Formula	Space group	System	Theory	Remark	Result
monoclinic V₂Sn₃Te₁₀	C2/m, monoclinic	-	r2SCAN+D3(BJ)	-	density of electronic states g(E) within roughly 0.4 eV on either side of the Fermi level 0.560 states/eV per atom; spin polarisation in the vicinity of the Fermi level 20.16 %; maximum spin magnetic moment on a single atom 1.860 μ_B
KNa2AgO2	I4/mmm	-	PBEsol	-	density 3.589 g/cm^3; mean nearest-neighbour distance 2.234 Å; unit cell dimension a 4.732 Å; length of lattice vector c 9.298 Å; avg. NN distance at the K site (14 neighbors) 3.231 Å
HfTi3Si2C6	P3m1	+2.4% uniaxial strain along [11-20], other dimensions held	MACE-MPA-0 (machine-learned potential)	-	energy relative to the unstrained structure 5.366 meV per atom; applied uniaxial stress (σ > 0 for tension) 5.618 GPa
In2Cu2Sn3	I4/mmm	-	r²SCAN	-	density of electronic states g(E) within roughly 0.2 eV on either side of the Fermi level 0.424 states/eV per atom
alpha-krypton difluoride	-	-	rev-vdW-DF2	doubtful	harmonic average of the effective mass of holes over crystal directions 3.393 mₑ
NbNi5Mo6	Immm	-	PBEsol	-	volume 13.5 Å^3/atom
Mg3ZnSeTe3	P3m1	-	r²SCAN	-	density 4.087 g/cm^3; mean nearest-neighbour distance 2.660 Å; unit cell dimension a 4.412 Å; length of lattice vector c 14.46 Å; avg. NN distance at the Mg site (4 neighbors) 2.717 Å
rhombohedral Sb₄Te₂S	R3̄m, rhombohedral	-	HSE06+D3(BJ)	-	formation energy from the elements -0.14 eV per atom
tetragonal Nb₅Se₄	I4/m, tetragonal	-	HSE06	-	density of electronic states g(E) within roughly 0.2 eV on either side of the Fermi level 0.382 states/eV per atom
tetragonal NaCaIrH₆	P4/nmm, tetragonal	-	mBJ	-	CBM effective mass 0.69 mₑ
hexagonal YLiO₂	P6₃/mmc, hexagonal	-	RPA@r2SCAN	-	formation energy from the elements -3.11 eV per atom
Cu2SrCaMg2Si2N6	C2	-	LDA	doubtful: it includes the strain energy of another functional's geometry	formation energy from the elements -1.17 eV per atom